1. gaseous Ti(SiCl3)Cl3⁻, doublet, anion of: trichloro(trichlorosilyl)titanium: ωB97X-D3(BJ) largest Cl-Ti-Si angle 105 degrees